Calculated properties

ScRe₂O₆ in P2₁/c by r2SCAN -> width of hyperbolic range 0.25 eV, mean interband ε2 from 800 to 2500 nm 13
Rh2In2Sn in P4/mbm by r2SCAN -> width of hyperbolic range 0.00 eV, mean interband ε2 from 800 to 2500 nm 24